{"formula": "otherwise clean Si0.5Ge0.5(001)-(2×1) strained to the Si lattice constant (−2.0%)", "case": "reaction SiH2Cl* → SiH2* + Cl* (decomposition of an adsorbed fragment; the group's Cl moves to a surface Si atom that is three or more bonds from its site, and its Si atom bonds to a surface Si atom that is two bonds from its site) at the two atoms of one dimer (Si-SiH2Cl and Si-Cl), surface cell area 2.36 nm²", "xc": "RPBE//r2SCAN+rVV10", "remark": "not checked against measurements; a state with two lone dangling bonds may have a lower, spin-polarized form; one random arrangement of the alloy; the reference surface relaxed to a lower form", "energy change of the reaction [eV]": -0.29}
{"formula": "a-Zr2Al2O7", "case": "reaction Zr-O + HBr → Zr-Br + H-O of one molecule with one Zr-O bond, one representative bond of length 2.17 Å between the attacked Zr (bound to 8 O) and the departing O (bound to 1 Al and 2 Zr, at 97° and 112° to the bond)", "xc": "PBE0-D3(BJ) on r2SCAN+rVV10 geometries", "remark": "the same calculation in r2SCAN+rVV10 missed its lab check on reaction energies; a learned potential made the glass; other bonds change too; the search is unsure in glasses with a metal; the molecule splits at another bond first; the attacked bond doesn't fully break", "energy of the product minus that of the free molecule plus the empty glass [eV]": 2.07}
{"formula": "reaction (Cp)* → cyclo[CCHCHCHCH]* + H* on Si-terminated PtSi(011) (axes b < a < c) precovered with 15.8 Si per nm²", "case": "1.58 nm² surface supercell", "xc": "r2SCAN+rVV10//rev-vdW-DF2", "remark": "not checked against measurements; the surface itself rearranges; the layer rearranges into a higher form than its reference, and a lower one may exist; an adsorbed state may be short-lived; the layer rearranges into a lower form than its reference; the search may have missed a lower arrangement of the layer", "ΔrE for separately adsorbed species [eV]": -0.25}
{"formula": "Si(100)-(2×1), with one I on each dimer atom", "case": "etch step (*Si)2(*SiI)SiI + I(g) → Si-I-Si, with the radical bridging the two atoms whose bond has parted (I• breaking the Si-Si back bond), 1.18 nm² cell", "xc": "rev-vdW-DF2//r2SCAN+rVV10", "remark": "not checked against measurements; includes the strain of a crowded layer; other bonds change too; the product isn't quite the equation's; without the halogen atom's spin-orbit coupling", "reaction energy ΔE = E(product) − E(separated reactants), most favorable site found [eV]": 0.62}
{"formula": "*SiBrCH3 decomposition to *CH3 + *SiBr over the Si-terminated (021) facet of ZrSi2 (lattice constants c < a < b)", "xc": "rev-vdW-DF2", "remark": "not checked against measurements", "ΔrE for separately adsorbed species [eV]": -0.56}
{"formula": "amorphous Ta2O5 with 4.7 OH per nm²", "case": "reaction O-H* + O-TaCl4* → (O)2TaCl3* + HCl (later ligand exchange; following O-H* + TaCl5 → O-TaCl4* + HCl; the grafted Ta is bonded to one O of the surface; one surface proton has also moved), 1.27 nm² cell", "xc": "RPBE//r2SCAN+rVV10", "remark": "not checked against measurements; may be largely strain; one patch of a glass that a learned potential made", "reaction energy to the separated products [eV]": 0.50, "surface reaction energy excluding product desorption [eV]": 0.50}
{"formula": "the reaction Mo(NH2)(PF3)* → Mo(PF3)* + NH2* on Mo/N-terminated β-Mo2N(001)", "xc": "rev-vdW-DF2", "remark": "this method puts whole depositions too far uphill", "ΔrE for separately adsorbed species [eV]": 0.57}
{"formula": "the reaction CCN* → CN* + C* on Ni/Si-terminated NiSi(111)", "xc": "rev-vdW-DF2", "remark": "not checked against measurements; the surface itself rearranges", "ΔrE for separately adsorbed species [eV]": 0.60}
{"formula": "surface reaction Si2H6* + Br* → SiH3SiH2* + HBr* on an Si/Ti-terminated C54-TiSi2(131) slab in the a < b < c axis setting", "xc": "r2SCAN+rVV10//rev-vdW-DF2", "remark": "not checked against measurements; an adsorbate has partly split", "ΔrE for separately adsorbed species [eV]": 1.00}
{"formula": "reaction Cu(dmap)2* → Cu(CH3N(CH3)CH2C(CH3)O)(dmap)* + H* on Al/Cu-terminated θ-CuAl2(101)", "case": "dmap: 1-dimethylamino-2-propoxide", "xc": "optB88-vdW//rev-vdW-DF2", "remark": "this method puts whole depositions too far uphill; a bond is so stretched that an adsorbate may be little more than its pieces", "ΔrE for separately adsorbed species [eV]": 0.65}
{"formula": "C2H5* → C2H4* + H* on Al/Ru-terminated RuAl(110)", "xc": "optB88-vdW//rev-vdW-DF2", "remark": "not checked against measurements", "ΔrE for separately adsorbed species [eV]": -0.45}
{"formula": "decomposition of CH2CHCH2* to CH2CCH2* + H* over silicon-terminated NiSi2(111) with preadsorbed nickel (15.6 atoms/nm²)", "case": "1.15 nm² surface supercell", "xc": "r2SCAN+rVV10//rev-vdW-DF2", "remark": "not checked against measurements", "ΔrE for separately adsorbed species [eV]": 0.86}
{"formula": "H-covered diamond (111) surface", "case": "reaction Cl(g) + H* → HCl(g) (abstraction by a radical) at a surface C atom, surface cell area 0.88 nm²", "xc": "HSE06-D3(BJ)//r2SCAN+rVV10 with a CCSD(T) cluster correction", "remark": "not checked against measurements", "energy change on going from the separated reactants to the separated products [eV]": 0.08}
{"formula": "(111)-oriented germanium in which every top surface atom carries one F atom", "case": "etch step (*Ge)GeF3 + H2O(g) → *GeH + GeF3(OH)(g) (H2O breaking the last Ge-Ge back bond; once the site has reacted with 2 F2), 1.25 nm² supercell", "xc": "HSE06-D3(BJ)//r2SCAN+rVV10", "remark": "not checked against measurements; an adsorbed atom starts beneath the surface; may include the relief of strain in an etched pit; other bonds change too", "ΣE(isolated products) − ΣE(isolated reactants) [eV]": 0.03, "E(adsorbed products) − E(separated reactants) [eV]": -0.57, "energy required to desorb the volatile reaction product [eV]": 0.60}
{"formula": "hydroxylated monoclinic HfO2(-111), with 2.3 terminal OH, 2.3 bridging OH and 2.3 H2O per nm²", "case": "reaction O-H* + SiCl4 → O-SiCl3* + HCl (first ligand exchange), 1.31 nm² surface cell", "xc": "r2SCAN+rVV10", "remark": "not checked against measurements", "reaction energy from separated reactants to separated products at the most favorable site found [eV]": -0.84}
{"formula": "amorphous SiO2 of ordinary density, built by bond switching", "case": "reaction Si-O + H2 → Si-H + H-O of one molecule with one Si-O bond, at one 1.62 Å bond picked as typical, with the attacked Si bonded to 4 O, and the leaving O to 2 Si at an angle of 127° to the bond", "xc": "PBE0-D3(BJ) on r2SCAN+rVV10 geometries", "remark": "the same calculation in r2SCAN+rVV10 missed its lab check on reaction energies; the glass is a bond-switching model", "energy of the product minus that of the free molecule plus the empty glass [eV]": 1.60}